Calculations on one Xe atom in non-crystalline SiCN hydrogenated to 39 at.% H (cell formula Si36N22C28H54) (at one cell's lowest site, centred 2.06 Å from the nearest atom of the undisturbed glass, closest contact Xe to H 2.90 Å) with r²SCAN on r²SCAN+rVV10 geometries (remark: not checked against measurements; the glass is a bond-switching model) yield a binding energy of the dissolved species in the host (free gas as zero, negative if bound) of 0.28 eV.

Calculations on Ru on C's site in TiC (Fm-3m) with RPBE on r²SCAN geometries (remark: not checked against measurements) yield a solution energy of Ru relative to bulk Ru and diamond of 5.62 eV.

Calculations on Au on Si's site in CoSi2 (Fm-3m) with RPBE on r²SCAN geometries (remark: not checked against measurements) yield an E_sol(Au), μ_Au = E_bulk(Au), μ_Si = E_bulk(Si) of 2.07 eV.

With rev-vdW-DF2 on r²SCAN+rVV10 geometries, we obtain for one Xe atom in fluorinated silica glass (SiOF) at 7 at.% F (simulated as Si36F8O68) (at one cell's lowest site, centred 3.61 Å from the nearest atom of the undisturbed glass, closest contact Xe to F 3.64 Å) (remark: not checked against measurements; the glass is a bond-switching model) a binding energy of the dissolved species in the host (free gas as zero, negative if bound) of -0.36 eV.

Calculations on O trapped at a vacancy of Ru in RuSi (Pm-3m) (O next to 2 Si and 1 Ru, including the vacancy's formation, O taken from H2O with release of H2, removed Ru referred to the pure element) with RPBE on rescaled r²SCAN geometries (remark: not checked against measurements) yield a dissolution energy neglecting zero-point vibrations of 3.83 eV and a ZPE-corrected solution energy (ZPE from r2SCAN) of 3.62 eV.

Calculations on Co on N's site in Mo2N (I41/amd) with RPBE on r²SCAN geometries (remark: not checked against measurements; the host's order may not be its lowest; the perfect host can distort, which makes this less sure; the ideal crystal is unstable in this method) yield a solution energy of Co relative to bulk Co and N2 of 3.30 eV.

With HSE06 on r²SCAN geometries, we obtain for Sb dissolved interstitially in a-SiCN:H with 39% H (charge +1, Fermi level at mid-gap, mean over cells' lowest sites) (remark: not checked against measurements; the glass is a bond-switching model; the glass settled further in some cells) a solution energy relative to a free Sb atom of -0.22 eV.

With r²SCAN+rVV10 on rescaled r²SCAN geometries, we obtain for S trapped at a vacancy of N in cubic TiN (Fm-3m, No. 225) (S next to 6 Ti, including the vacancy's formation, S taken from S2 gas, removed N referred to the pure element) (remark: not checked against measurements) a dissolution energy neglecting zero-point vibrations of 2.75 eV and a ZPE-corrected solution energy (ZPE from r2SCAN) of 2.81 eV.

Calculations on one Ar atom in SiN:H (amorphous, H content 20 at.%, model Si44N62H26) (at one cell's lowest site, centred 2.16 Å from the nearest atom of the undisturbed glass, closest contact Ar to H 2.31 Å) with r²SCAN+rVV10 (remark: not checked against measurements; the glass is a bond-switching model) yield a binding energy of the dissolved species in the host (free gas as zero, negative if bound) of 0.42 eV and a solution-energy zero-point correction ΔE_ZPE of 0.02 eV.

Calculations on interstitial In in a-SiN:H with 20 at.% H (charge +1, Fermi level at mid-gap, mean over cells' lowest sites) with r2SCAN meta-GGA (remark: not checked against measurements; the glass is a bond-switching model; the guest binds to a flaw of the glass in some cells) yield a solution energy referenced to bulk In of 1.36 eV and a solution energy relative to a free In atom of -1.04 eV.

With r2SCAN meta-GGA, we obtain for Ru_i in amorphous HfAl2O5 (charge +1, Fermi level at mid-gap, mean over cells' lowest sites) (remark: not checked against measurements; a learned potential made the glass; the glass settled further in some cells) a solution energy referenced to bulk Ru of 3.21 eV and a solution energy relative to a free Ru atom of -3.06 eV.

With optB86b-vdW on r²SCAN geometries, we obtain for Ag_Mo in orthorhombic MoN (Pnma, No. 62) (rich limits set by the pure elements or spontaneous vacancies, ignoring other compounds) (remark: not checked against measurements; the perfect host can distort, which makes this less sure) a defect formation energy of dissolved Ag, Mo-rich chemical potentials, bulk Ag reference of 3.72 eV and a defect formation energy of dissolved Ag, N-rich chemical potentials, bulk Ag reference of 2.65 eV.

With RPBE on r²SCAN geometries, we obtain for Fe on Ni's site in NiSi (Pnma) (remark: not checked against measurements) an E_sol(Fe), μ_Fe = E_bulk(Fe), μ_Ni = E_bulk(Ni) of 0.11 eV.

Calculations on Ru on Al's site in TiAl3 (I4/mmm) (the lowest of the inequivalent sites, rich limits set by the pure elements or spontaneous vacancies, ignoring other compounds) with optB86b-vdW on r²SCAN geometries (remark: not checked against measurements) yield a defect formation energy of dissolved Ru, Ti-rich chemical potentials, bulk Ru reference of -0.12 eV and a defect formation energy of dissolved Ru, Al-rich chemical potentials, bulk Ru reference of 0.42 eV.

With r2SCAN meta-GGA, we obtain for Ti_Al in cubic Al3Sc (Pm-3m, No. 221) (remark: not checked against measurements) an E_sol(Ti), μ_Ti = E_bulk(Ti), μ_Al = E_bulk(Al) of 0.56 eV.

Calculations on one Kr atom in organosilicate glass (SiCOH) with two methyl groups to three Si (modelled as Si27C18O45H54) (at one cell's lowest site, centred 2.87 Å from the nearest atom of the undisturbed glass, closest contact Kr to H 2.97 Å) with rev-vdW-DF2 on r²SCAN+rVV10 geometries (remark: not checked against measurements; the glass is a bond-switching model) yield a binding energy of the dissolved species in the host (free gas as zero, negative if bound) of -0.21 eV.

Calculations on S_i in tetragonal CuAl2 (I4/mcm, No. 140) (most stable site, S next to 4 Al, S taken from H2S with release of H2) with PBEsol on rescaled r²SCAN geometries (remark: not checked against measurements) yield a dissolution energy neglecting zero-point vibrations of 0.62 eV and a ZPE-corrected solution energy (ZPE from r2SCAN) of 0.55 eV.

Calculations on Mo_i in amorphous Ir45Ta55 (relaxed from the largest voids, mean over sites) with PBEsol on r²SCAN geometries (remark: not checked against measurements; a learned potential made the glass) yield a solution energy referenced to bulk Mo of 0.29 eV and a transition-state solution energy for the easiest hop, relative to bulk molybdenum of 1.91 eV.

Calculations on interstitial O in Co (Fm-3m) (ferromagnetic, most stable site, O next to 6 Co, O taken from H2O with release of H2) with PBEsol on rescaled RPBE geometries (remark: the same calculation in RPBE missed its lab check on heats of solution) yield a dissolution energy neglecting zero-point vibrations of 2.22 eV and a ZPE-corrected solution energy (ZPE from RPBE) of 1.99 eV.

With r²SCAN+rVV10 on r²SCAN geometries, we obtain for Ir_i in amorphous HfSiO4 (charge +2, Fermi level at mid-gap, mean over cells' lowest sites) (remark: not checked against measurements; a learned potential made the glass) a solution energy referenced to bulk Ir of 4.23 eV and a solution energy relative to a free Ir atom of -3.34 eV.

With r²SCAN+rVV10 on rescaled r²SCAN geometries, we obtain for O_i in cubic Mo3Si (Pm-3n, No. 223) (most stable site, O taken from H2O with release of H2) (remark: not checked against measurements) a dissolution energy neglecting zero-point vibrations of 3.00 eV and a ZPE-corrected solution energy (ZPE from r2SCAN) of 2.80 eV.

With r2SCAN meta-GGA, we obtain for Mo_Si in tetragonal WSi2 (I4/mmm, No. 139) (remark: not checked against measurements; may not be converged with the cell's size) an E_sol(Mo), μ_Mo = E_bulk(Mo), μ_Si = E_bulk(Si) of 3.63 eV.

Calculations on Cl trapped at a vacancy of Mo in cubic Mo3Al (Pm-3n, No. 223) (Cl next to 3 Al and 6 Mo, including the vacancy's formation, Cl taken from HCl with release of H2, removed Mo referred to the pure element) with r²SCAN+rVV10 on rescaled r²SCAN geometries (remark: not checked against measurements) yield a dissolution energy neglecting zero-point vibrations of 4.70 eV and a ZPE-corrected solution energy (ZPE from r2SCAN) of 4.69 eV.

With PBEsol on r²SCAN geometries, we obtain for Ta_Ti in hexagonal Ti5Si3 (P63/mcm, No. 193) (the lowest of the inequivalent sites, rich limits set by the pure elements or spontaneous vacancies, ignoring other compounds) (remark: not checked against measurements) a defect formation energy of dissolved Ta, Ti-rich chemical potentials, bulk Ta reference of 0.30 eV and a defect formation energy of dissolved Ta, Si-rich chemical potentials, bulk Ta reference of -1.04 eV.